Simulation summary

[r2SCAN+rVV10] 2-atom Bi cluster on the W(110) surface, lowest-energy geometry found, no chemical reaction with the support (remark: this method missed its lab check): energy per atom to break the cluster up completely into isolated adatoms on the surface = -0.06 eV, single-atom removal energy, referenced to an isolated adatom on the surface = -0.12 eV, per-atom atomization energy of the supported cluster, to free atoms and the bare surface = 4.38 eV
[r2SCAN on r2SCAN+rVV10 geometries] clean, distorted cubic TaN(100) surface, intact adsorbed HfCl4, coverage 0.65 × 10¹⁴ cm⁻² (remark: the thin slab distorts; the surface is metastable, as it has a lower form): surface work function in the presence of the adsorbate = 3.55 eV
[HSE06] V_O + N near the interface of a-HfO2 on a-In2O3, in the amorphous HfO2, 1.0 Å away from interface 1 (remark: one site in one model; a lower structure may be missing; not checked against measurements): binding energy with respect to atomic N (positive = exothermic binding) at EF = EC of amorphous In2O3 = 3.32 eV
[ωB97M-V//ωB97X-D3(BJ)] bond cleavage in isolated La(NH2)3⁻ giving La(NH2)2⁻ + NH2 (remark: not checked against measurements): 0 K dissociation energy = 3.61 eV
[CCSD(T)//PBE0-D3(BJ)] gas-phase reaction AlCl3(NH2Me) → AlCl3 + MeNH2: bond dissociation enthalpy, ΔH_298 = 173.0 kJ/mol
[r2SCAN+rVV10//rev-vdW-DF2] elementary step H2* → 2H* on Ru(0001) in the presence of 3.9 C2H5* per nm², supercell area of 1.02 nm² (remark: the same calculation in rev-vdW-DF2 missed its lab check on clean surfaces' barriers): reverse Ea relative to isolated adsorbed products = 0.75 eV, transition-state energy referenced to the vapour-phase reactant = -0.41 eV, change in apparent activation energy relative to the clean surface, both measured from the gas phase = 0.26 eV
[PBEsol] B1-SrO/B1-BaO (111) superlattice, period of 1 + 1 cation planes, relaxed to zero stress, R-3m, pseudocubic frame with a ≤ b ≤ c, mechanically clamped single-domain response at 0 K (remark: not checked against measurements): smallest principal static dielectric constant εs,min = 34.7, middle eigenvalue of the static dielectric tensor = 36.8, static dielectric constant κ along the highest-permittivity principal axis = 36.8
[CCSD(T)//ωB97X-D3(BJ)] splitting of a free CrO2Br2 molecule into neutral CrO2Br and Br fragments (remark: not checked against measurements; some of this molecule's thresholds have a large triples correction; spin-contaminated): energy required to break the bond at T = 0 K = 2.88 eV
[LAK] Ta2B [I4/mcm], cell and coordinates from the r²SCAN meta-GGA (remark: the lattice has imaginary phonons at 295 K in one or more functionals): ⟨vF⟩ = 5.49 ×10⁵ m/s
[HSE06] lanthanum-doped HfO2 in the polar Pca2_1 phase, La on 12.5% of cation sites with compensating V_O on 3.12% of O sites, σ = 0, Hf28La4O62 SQS (one configuration), monodomain, direction 1 = longest axis, direction 3 = +P defined from the fluorite structure (remark: not checked against measurements; the polar phase is strongly distorted): d33 piezoelectric coefficient = 2.9 pm/V, d31 piezoelectric coefficient = -6.0 pm/V, d32 piezoelectric coefficient = -3.2 pm/V, d15 piezoelectric coefficient = -4.1 pm/V, d24 piezoelectric coefficient = 9.9 pm/V, d33,f of a substrate-clamped film along the c axis = 0.16 pm/V
[r2SCAN] V_OH defect (one H inside an O vacancy) in a-In-Ga-Zn-O with In:Ga:Zn = 2:1:2, net charge +1, bond lengths: H-Zn 1.72/1.72 Å, H-In 2.34 Å, closest H-O contact: 2.64 Å (remark: a learned potential made the glass; this method's wavenumbers just missed their lab check): maximum harmonic vibrational wavenumber of H = 1352 cm⁻¹, QB(H) = -0.47 e
[PBE0-D3(BJ)] the gas-phase reaction MoO2(iPr-amd)2 + NH3 → MoO2(NH2)(iPr-amd) + HiPr-amd, iPr-amd: N,N'-diisopropylacetamidinato: imaginary frequency of the transition state (absolute value) = 1017 cm⁻¹, breaking N-H bond length in the transition state = 1.302 Å, breaking Mo-N bond length in the transition state = 3.312 Å, forming N-H bond length in the transition state = 1.243 Å, forming Mo-N bond length in the transition state = 2.160 Å
[CCSD(T)//PBE0-D3(BJ)] gas-phase reaction GeF4(py) → GeF4 + pyridine, py: pyridine (remark: not checked against measurements): bond dissociation enthalpy, ΔH_298 = 73.7 kJ/mol
[DLPNO-CCSD(T)/CBS//B3LYP-D4 plus ωB97M-V/SMD solvation] Si–Si bond oxidation in Si(OH)3-SiH3 (Si cluster model) by aqueous HO2⁻, reactants plus 2 explicit H2O, etchant conc. 1 M, multistep oxidative route (remark: this method missed its lab check): ΔG(separated reactants → reactant complex) at 25 °C = -7.2 kJ/mol, Gibbs free energy of the first transition state (Si-O bond formation) relative to the separated reactants at 25 °C = 16.0 kJ/mol, G(adduct intermediate) − G(separated reactants) at 25 °C = 1.3 kJ/mol, ΔG‡ of TS2 for Si–O formation with Si–Si cleavage, O–O cleavage and H transfer at 25 °C, measured from the separated reactants = 13.2 kJ/mol, relative Gibbs energy of the post-reaction complex (25 °C, separated reactants as zero) = -562.7 kJ/mol
[CCSD(T)//ωB97X-D3(BJ)] gas-phase DEA reaction SiHBr3 + e⁻ → SiHBr2 + Br⁻ (remark: not checked against measurements): thermodynamic threshold energy at 0 K = 0.60 eV
[LC-ωPBE-D3(BJ)/SMD//B3LYP-D4] HF2⁻-induced splitting of the Si–N bond of the water-solvated silicon nitride cluster SiF3-NH2, associative attack at 1 molar etchant, with 3 more water molecules included explicitly (remark: this method missed its lab check; no saddle was found, so a constrained structure stands in for it): Gibbs free energy of the first transition state (Si-F bond formation) relative to the separated reactants at 25 °C = 35.1 kJ/mol
[HSE06] W on Ga's site with added H near the interface of amorphous SiO2 on amorphous InGaZnO4 (model 2), in the amorphous InGaZnO4, 4.0 Å away from interface 1 (remark: one site in one model; includes a wider rearrangement of the stack; an unsure charge correction; not checked against measurements): defect passivation energy, H2 molecule reference, mid-gap Fermi level of amorphous InGaZnO4 (negative = energy released) = -1.13 eV
[r2SCAN+rVV10] fluorinated α-Al2O3(0001), with 15.3 F per nm², ligand transfer F* + Si(CH3)4 → CH3* + SiF(CH3)3, which hands CH3 to a top Al atom (originally bonded to 3 O and 3 F), 1.37 nm² cell (remark: a surface atom is also pulled from its site; the product has a lower form): d(C–Al) of the new bond in the product = 1.91 Å
[r2SCAN] TiSi2 [Cmcm] (remark: not checked against measurements): bulk ballistic conductance per unit area along [001] at 300 K = 0.375 ×10¹⁵ S/m²
[r2SCAN + Boltzmann transport with a constant mean free path] Pu2C3-type La2C3, cell and coordinates from the r²SCAN meta-GGA (remark: this method missed its lab check; the bands' parts of the mean Hall coefficient nearly cancel, so unequal scattering could change even its sign): apparent carrier density 1/(e·abs(⟨RH⟩)) at 295 K = 1.99 ×10²² cm⁻³, ratio of Hall mobility to mean free path (in nm) at 295 K = 0.687 cm²/Vs
[ωB97M-V//ωB97X-D3(BJ)] gas-phase dissociative ionization e⁻ + AlF3(NHMe2) → AlF3 + HNMe2⁺ + 2 e⁻ (remark: not checked against measurements): thermodynamic threshold energy at 0 K = 10.11 eV
[r2SCAN+rVV10//rev-vdW-DF2] the reaction cyclo[CH2CH2CH2CH2CH]* → cyclo[CH2CH2CH2CHCH]* + H* on Si-terminated hexagonal MoSi2(10-11) (remark: the same calculation in rev-vdW-DF2 missed its lab check): energy barrier for the surface reaction from the adsorbed initial state = 1.40 eV
[optB88-vdW//rev-vdW-DF2] CH3CHCH3 adsorbed on Si-terminated NiSi2(111) (remark: the same calculation in rev-vdW-DF2 missed its lab check): formation energy relative to CH4(g) and H2(g) = 0.90 eV
[r2SCAN+rVV10] acetic acid adsorbed on fluorinated β-Ga2O3(010), with 2.9 terminal F and 8.7 bridging F per nm², non-dissociative adsorption, θ = 0.73 nm⁻² (remark: the surface is metastable, as it has a lower form): Q_Bader(adsorbate), net = 0.10 e, vacuum level shift ΔE_vac due to adsorption = -0.83 eV
[LAK on r2SCAN geometries] In2O3 in the amorphous state, O atom (bonded to 5 In at 2.10 to 2.64 Å), quenched, defect-free, sample ID 2 (remark: such values missed their lab check; a learned potential made the glass): ¹⁷O QCC (C_Q) = 1.69 MHz
[HSE06 ΔSCF on r2SCAN geometries] α-quartz GeO2, point defect Al_Ge, charge -1, atom: O with 1 Ge at 1.71 Å and 1 Al at 1.75 Å, 1.8 Å from the defect (remark: such values missed their lab check): EB(O 1s) − EB(O 1s, perfect crystal) = -1.72 eV
[r2SCAN+rVV10] HfO2(-111) (monoclinic, hydroxylated, 2.3 terminal OH nm⁻² + 2.3 bridging OH nm⁻²), Br atom (bonded to Hf of the surface; accepting 2 H bonds from O) of reacted HBr (split into Br (on Hf) and H (on O)), coverage 0.76 × 10¹⁴ cm⁻² (remark: other products may be lower): Br(adsorbate)-Hf(surface) bond distance = 2.75 Å, d_min(H···A) for H-bonds accepted from O = 2.21 Å, height along the surface normal, measured from the adsorbate-free slab's topmost heavy atom = 0.7 Å
[PBEsol] a single Co adatom on Mo(100) (remark: functionals disagree on its spin): minimum adatom–Mo distance at the TS of the lowest-barrier hop = 2.31 Å, height h at the TS of the most favorable hop, above the top atom of the clean surface = 0.54 Å, Bader charge at the saddle point of the lowest-barrier hop = -0.51 e, abs(ms) of the adatom from Hirshfeld partitioning, saddle point of the lowest-barrier hop = 0.00 μ_B
[r2SCAN on r2SCAN+rVV10 geometries] a-SiO2 (1 OH per 6 Si, Si36O75H6 supercell), one H2 molecule, permeation bottleneck of one glass cell, within a ring comprising 10 silicon and 10 oxygen atoms, nearest atom of the undisturbed matrix 1.65 Å from the centre, shortest contact 2.01 Å, H to H (remark: not checked against measurements; the glass is a bond-switching model): overall permeation barrier along the optimal minimum-energy path (MEP) through the glass, referenced to the isolated gas species = 0.52 eV, activation energy for diffusion, from the most stable site to the top of the easiest path through the glass = 0.56 eV
[HSE06 on r2SCAN geometries] In-Ga-Zn oxide (amorphous, 1:2:1 metal atomic ratio), Ga atom (neighbours O at 1.81, 1.85 and 1.97 Å; nearest metal Ga at 2.87 Å; 1.75 Å from the defect) with the most spin in its sphere at an O vacancy (charge +1; the missing O was bonded to 1 In and 2 Ga; nearest metals Ga at 1.7 Å, In at 2.0 Å, Ga at 2.4 Å, Zn at 2.7 Å and Ga at 3.6 Å) (remark: a learned potential made the glass; this form is never the stable one in HSE06): local s spin magnetization inside the PAW sphere = 0.081 electrons, p-orbital spin population in the atom's PAW sphere = 0.094 electrons, d-orbital spin population in the atom's PAW sphere = 0.010 electrons
[ωB97M-V/C-PCM//B3LYP-D4] Si-O bond breaking by OH⁻(aq) in SiO2 modeled as a Si(OH)3-OSi(OH)3 cluster, 1 further explicit water, etchant at 1 mol/L, associative path (remark: this method missed its lab check; the change with temperature is unreliable; with so few waters the separated reactants lie too high, so the etchant seems too reactive): log10 of the per-bond transition state theory rate in s⁻¹ at 80 °C in 1 M etchant = 5.3
[PBEsol on r2SCAN geometries] RuTi [Pm-3m], Co dissolved, chemical potentials bounded by the elemental phases or spontaneous vacancy formation, competing compounds not considered (remark: the same calculation in r2SCAN missed its lab check; this route is in doubt): equilibrium activation energy Q for diffusion via Ru vacancies in the Ru-rich limit, measured from its lowest-energy site = 6.87 eV, equilibrium Ea for Ti-vacancy-assisted diffusion from the ground-state site, Ru-rich = 5.08 eV, equilibrium Ea for Ru-vacancy-assisted diffusion from the ground-state site, Ti-rich = 5.23 eV, equilibrium activation energy Q for diffusion via Ti vacancies in the Ti-rich limit, measured from its lowest-energy site = 9.49 eV